First-principles data

Calculations on a (100)-oriented SrSeO4 surface (Cmcm) (t_film = 11.2 Å) with DFT-PBEsol yield an ionization potential of 7.5 eV.

Calculations on the (11-20) surface of Na2Nb2Se3S (P3m1) (5.2 Å film) with DFT-HSE06 yield an ionization potential of 4.6 eV.

Calculations on a sheet of CdI2 (P-3m1) (4 layers) with rVV10 yield an ionization potential of 6.4 eV.

Calculations on the (001) surface of NiVO4 (C2/m) (12.0 Å film) with DFT-HSE06 yield an ionization potential of 7.8 eV.

Calculations on a (11-20)-oriented YTlSeTe surface (P-6m2) (t_film = 10.5 Å) with DFT-r2SCAN yield an ionization potential of 4.6 eV.

With DFT-PBEsol, we obtain for a (100)-oriented Pb2Sn2S3Te surface (P-1) (t_film = 13.8 Å) (remark: doubtful: the cells may differ in a second way, such as a distortion that only some of them made, so their differences needn't come from the stated change) an ionization potential of 5.0 eV.

Calculations on a (11-20)-oriented KLaS2 surface (R-3m) (t_film = 6.4 Å) with DFT-PBEsol yield an ionization potential of 4.2 eV.

Calculations on an atomically thin sheet of Hf2S3Se (P21/m) (1 layer thick) with DFT (LDA) yield an ionization potential of 6.2 eV.

Calculations on a sheet of SbSeCl (R-3m) (2 layers) with HSE06+D3 yield an ionization potential of 6.2 eV.

Calculations on the (11-20) surface of Ca2LaBiO6 (R-3) (9.0 Å film) with r2SCAN+D3(BJ)-ATM yield an ionization potential of 5.7 eV.

Calculations on a (110)-oriented film of MgF2 (thickness of about 10 Å, with substitution of the outermost F by Br) with rVV10 yield an ionization potential of 4.9 eV.

With DFT-PBEsol, we obtain for a (100)-oriented HoCuS2 surface (Pnma) (t_film = 6.7 Å) (remark: not the ground state) an ionization potential of 5.3 eV.

Calculations on the (100) surface of YInO3 (Pnma) (5.8 Å film) with DFT-HSE06 yield an ionization potential of 6.6 eV.

With HSE12s, we obtain for the (010) surface of Cd4HgS3Se2 (R3m) (8.4 Å film) an ionization potential of 6.5 eV.

With MS-B86bl, we obtain for the (11-20) surface of Cs3RbNa2As2 (P3m1) (13.5 Å film) an ionization potential of 2.2 eV.

With r2SCAN+D4, we obtain for an atomically thin sheet of BSe (P-3m1) (1 layer thick) an ionization potential of 5.9 eV.

Calculations on a (11-20)-oriented Mg2Cd3S3Te2 surface (R3m) (t_film = 4.3 Å) with DFT-PBEsol yield an ionization potential of 5.9 eV.

With DFT (LDA), we obtain for a (11-20)-oriented KYO2 surface (P63/mmc) (t_film = 6.9 Å) an ionization potential of 3.5 eV.

With DFT-HSE06, we obtain for a (11-20)-oriented KCuTe surface (P63/mmc) (t_film = 6.6 Å) an ionization potential of 4.9 eV.

With HISS, we obtain for the (010) surface of CuGeO3 (P21/c) (6.8 Å film) an ionization potential of 8.8 eV.

Calculations on the (110) surface of Fr5HF4 (I4/m) (13.7 Å film) with DFT-HSE06 yield an ionization potential of 3.7 eV.

Calculations on the (001) surface of Al2GeO5 (Cmcm) (4.7 Å film) with vdW-DF3-opt2 yield an ionization potential of 5.9 eV.

Calculations on a (010)-oriented Pb2CdSeTe2 surface (Imm2) (t_film = 12.4 Å) with HISS+SOC (remark: doubtful: this k-mesh is coarse for a metal) yield an ionization potential of 4.7 eV.

With DFT-PBEsol, we obtain for a (010)-oriented CdSnO3 surface (P21/m) (t_film = 8.1 Å) an ionization potential of 6.0 eV.